compound & case & theory & remark & energy difference from the wurtzite phase, E − E$_{wurtzite}$ [meV per formula unit] \\
\hline
layered hexagonal (held flat) Zn0.67Mg0.33O with La on 12.5% of the cation sites and compensating vacancies on 6.25% of the cation sites & stress-free, one quasi-random Zn23Mg16La6O48 cell & r2SCAN & not checked against measurements & 86.2 \\
rock salt-type AlN:Ca,Sn (12.5% Ca, 12.5% Sn, relative to all cations) & stress-free, one quasi-random Al36Ca6Sn6N48 cell & LDA & the same calculation in r2SCAN+rVV10 missed its lab check & 248.6 \\
layered hexagonal (held flat) Zn0.67Mg0.33O with Sr on 16.7% of the cation sites & stress-free, one quasi-random Zn24Mg16Sr8O48 cell & PBEsol & not checked against measurements & 65.6 \\
rock salt Al0.75Sc0.25N with Mg on 4.17% of the cation sites and Zr on 4.17% of the cation sites & stress-free, one quasi-random Al32Sc12Zr2Mg2N48 cell & LDA & the same calculation in r2SCAN+rVV10 missed its lab check & 26.5 \\
layered hexagonal ZnO doped with 16.7 cat% Co, held flat & stress-free, one quasi-random Zn40Co8O48 cell & r2SCAN+rVV10 & not checked against measurements; a structure has almost no gap, so the k-mesh may be too coarse & 110.7 \\
ZB AlN containing 8.33% boron and 8.33% yttrium (cation basis) & stress-free, one quasi-random Al40B4Y4N48 cell & PBEsol & not checked against measurements & 45.5 \\
sphalerite-structure AlN:Sb (4.17 at.% of cations) & stress-free, one quasi-random Al46Sb2N48 cell & r2SCAN+rVV10 & not checked against measurements & 51.0 \\
ZB GaN containing 4.17% lithium and 4.17% niobium (cation basis) & stress-free, one quasi-random Ga44Li2Nb2N48 cell & PBEsol & not checked against measurements & 41.6 \\